Experiment gives SnSe (Pnma) a work function of 3.9 eV. PBE predicts that the (110) surface plane of NaCl-type SnSe (film thickness 14.9 Å) has a work function Φ of 3.89 eV.
PBEsol+SOC gives a (010) film of NbWMo (about 9 Å thick (on the ordered crystal's own axes)) a work function Φ of 4.62 eV.
r2SCAN+SOC gives the (010) surface plane of TiPtSi (space group Pnma) (film thickness 7.6 Å) a work function Φ of 4.71 eV.
PBEsol gives the (110) surface plane of half-Heusler YAuSn (film thickness 9.4 Å) a work function Φ of 3.88 eV.
LDA predicts that a 2D form of ZrTiBr2 (space group P3m1) (3 ML) has a work function Φ of 4.32 eV.
PBEsol gives the (100) surface plane of Mn2InB2 (space group Cmmm) (film thickness 4.3 Å) (remark: doubtful) a work function Φ of 4.54 eV.
PBEsol gives the (110) surface of L10 NiCu (space group P4/mmm) (10.5 Å film) a work function Φ of 5.00 eV.
r2SCAN gives the (001) surface of α-Sr2VO4 (space group I4/mmm) (18.8 Å film) a work function Φ of 2.00 eV.